Calculated properties

## one HCl molecule on suspended graphene containing a single-ring six-atom hole, noncovalently adsorbed
r2SCAN+rVV10 results
remark: the molecule can also react with the sheet
perpendicular distance d of the centre of mass from the sheet's central plane: 2.26 Å
in-plane separation between the molecular center of mass (COM) and the center of the defect: 0.01 Å
angle between the line from the molecule's Cl to its H and the normal that points away from the sheet: 165 degrees
Bader charge of the molecule: -0.01 e
nearest H–C distance (H in the molecule, C in the sheet): 2.80 Å
nearest Cl–C distance (Cl in the molecule, C in the sheet): 3.72 Å

## the reaction CH3* → CH2* + H* on Si-terminated NiSi2(111) precovered with 5.2 CH3 per nm², 1.15 nm² cell
optB88-vdW//rev-vdW-DF2 results
remark: not checked against measurements
reaction energy relative to isolated adsorbed species, without coadsorbate interactions: 0.86 eV

## product complex of the gas-phase protolysis Nb((CH3)3CN)(N(CH3)2)3 + CH3CH(CH3)OH → Nb(CH3CH(CH3)O)((CH3)3CN)(N(CH3)2)2 + HN(CH3)2, singlet state
ωB97X-D3(BJ) results
S − S(separated reactants) at 298 K and 1 bar: -192.0 J/(mol K)
net charge of the first reactant fragment from Hirshfeld population analysis: 0.14 e

## hafnium nitride in Fm-3m, no. 225, V_N–C complex
r²SCAN results
remark: not checked against measurements
log10 of the vacancy concentration per host atom required to trap 50% of the C at 100 °C: -84.1
log10 of the vacancy concentration per host atom required to trap 50% of the C at 400 °C: -46.2
log10 of the vacancy concentration per host atom required to trap 50% of the C at 800 °C: -28.7

## α-quartz SiO2(10-10) with a vicinal silanol density of 7.6 nm⁻², etch step (*O)SiF3 + HF(g) → *OH + SiF4(g) (HF breaking the last Si-O back bond; once the site has reacted with 2 HF), A_cell = 1.31 nm²
r2SCAN+rVV10 results
change in zero-point energy from the adsorbed reactant to the transition state: -0.08 eV
ZPE(TS) − ZPE(separated reactants): 0.01 eV
ΔE_ZPE of adsorption into the pre-reaction state: 0.09 eV
zero-point energy correction to the reaction energy from separated reactants to separated products: 0.08 eV

## Ir in Fm-3m, step along [1-12] on the (110) surface, unreconstructed, one layer high, from the vicinal (13 11 -1) surface with terraces 13.3 Å wide
r2SCAN+rVV10 on rescaled PBEsol geometries results
remark: this method missed its lab check; not converged with the slab's thickness or the k-mesh
step formation energy E_step per unit cell along the step: 234 meV
formation energy per unit length of step edge: 49.7 meV/Å

## added Cl atom at a regular Si-Si bond near the Si4O5N2/Si(001) interface, in the silicon, 1.0 Å away from interface 1
HSE results
remark: one site in one model; not checked against measurements
defect passivation energy with chemical potentials set by Cl2 molecules (Fermi energy at Si midgap, negative if exothermic): -0.54 eV
defect passivation energy with HCl as the reactant and 1/2 H2 as the byproduct (Fermi energy at the center of the silicon bandgap, negative if exothermic): 0.44 eV

## non-crystalline In–Ga–Zn oxide with [In]:[Ga]:[Zn] = 3:1:2, In atom (bonded to 6 O; 3.49 Å from the defect) at an O vacancy with one H 3.6 Å away (charge -1; as H on metal; the missing O was bonded to 3 In and 1 Ga; the metals nearest to the vacant site are Zn at 1.5 Å, Ga at 1.6 Å, In at 2.5 Å, Zn at 2.8 Å and Zn at 3.5 Å)
r²SCAN results
remark: not checked against measurements; a learned potential made the glass; it may ionize in a larger cell; metals trap two of the electrons, and in HSE06 such forms are almost never as stable as charge +1; without the cell's charged background, about 0.2 eV higher per unit of positive charge; with the core hole its sign may differ
initial-state ΔBE(In 1s) vs. the In mean in the defect-free film: -0.41 eV
initial-state In 1s core-level binding energy shift relative to the same atom in the defect-free structure: -0.41 eV